* copper silver chloride (CuAgCl8) [C2]: r2SCAN+D3(BJ) (remark: doubtful: two programs disagree under rev-vdW-DF2) volume 27 Å³ per atom
* magnesium zinc selenide (MgZn5Se6) [P-62m]: GGA-PBEsol volume 22 Å³ per atom